Compound, Space group, Functional, Result
monoclinic C7H5Cl2NO, Cc, r²SCAN+rVV10, "density-of-states mass of conduction electrons 6.2 m0; NC (300 K) 3.8e+20 per cm³; energy of the next conduction band above the lowest one 0.00 eV; effective mass of a hole (m*h) 6.4 m0; m*_DOS,h 6.0 m0; VB effective density of states at 300 K 3.7e+20 per cm³"
tetragonal ZnAuRhTa, P4mm, DFT (r2SCAN), density of states at the Fermi level with spin-orbit coupling 0.41 per eV per atom
Ba3CaPdO6, R-3c, DFT (r2SCAN), "K/μ 1.95; longitudinal acoustic velocity 5.30 km s⁻¹; transverse wave speed cT 2.92 km s⁻¹; mean acoustic wave velocity 3.25 km s⁻¹; Debye temperature TD 384 K; κL,min 0.97 W/(m·K)"
orthorhombic ZnAu2Ag, Immm, DFT (r2SCAN), reflectance at 450 nm 58 %; reflectance at 550 nm 72 %; reflectance at 633 nm 82 %; reflectance at 650 nm 83 %
tetragonal Pt2VTi, P4/mmm, DFT (r2SCAN), maximum integrated spin magnetization within an atomic sphere 1.80 μ_B
monoclinic ErTbI6, C2, r²SCAN+rVV10, effective mass of holes at 13° to the ab-plane normal 0.65 m0; hole eff. mass (13° from a) 1.8 m0; hole mass along the b-axis 3.9 m0
cubic Laves phase LuCo2, Fd-3m, DFT (r2SCAN), interband imaginary permittivity ε″ at 0.5 eV 29; interband imaginary permittivity ε″ at 0.75 eV 27; interband imaginary permittivity ε″ at 1 eV 57; interband imaginary permittivity ε″ at 1.25 eV 44; interband imaginary permittivity ε″ at 1.5 eV 36; interband imaginary permittivity ε″ at 2 eV 23
triclinic Sn2CeNaCl8, P-1, r²SCAN+U, n(Cl 3p) per atom summed over filled states 5.5; centroid of the occupied Cl 3p PDOS (E_VBM = 0) -2.87 eV
orthorhombic AlY6S4, Cmcm, DFT (r2SCAN), aluminum electric field gradient (Vzz) 1.08 ×10²¹ V/m²; EFG asymmetry parameter η at the Al site 0.66; Al NQCC (absolute value) 3.84 MHz; position of the highest-frequency peak in the aluminum NQR spectrum 1.08 MHz
cubic AlGa3N4, P-43m, DFT (r2SCAN), n(Ga 4s) per atom summed over filled states 0.7; centroid of the occupied Ga 4s PDOS (E_VBM = 0) -7.06 eV; n(Ga 4p) per atom summed over filled states 1.0; centroid of the occupied Ga 4p PDOS (E_VBM = 0) -3.12 eV; n(Al 3p) per atom summed over filled states 0.8; centroid of the occupied Al 3p PDOS (E_VBM = 0) -3.27 eV
tetragonal Ga2SiSe, I-42d, r²SCAN shifted to the HSE06 gap, static index of refraction (electronic only) 3.21; clamped-ion dielectric permittivity ε(∞) 10.3; RI at 589 nm 3.95; zero-frequency electronic birefringence Δn(0) 0.055; Δn(589 nm) 0.273; photon energy at which the direct absorption coefficient reaches 1 μm⁻¹ 1.90 eV
rhombohedral Sn2Au2Mg2La, R-3m, DFT (r2SCAN), bulk elastic modulus 74 GPa
tetragonal RhMgLaGe2, I-4m2, DFT (r2SCAN), bulk elastic modulus 100 GPa
orthorhombic PuAg2Cl6, Pnnm, r²SCAN+U, calculated band gap 0.62 eV
monoclinic InAu8Ag3, P2/m, DFT (r2SCAN), L* 88; a* 4; color parameter b* 23; C* value in CIELAB color space 23
monoclinic TlKS, P2_1/m, r²SCAN+rVV10, sulfur electric field gradient (Vzz) -2.87 ×10²¹ V/m²; EFG asymmetry parameter η at the S site 0.61; S NQCC (absolute value) 4.81 MHz; position of the highest-frequency peak in the sulfur NQR spectrum 2.55 MHz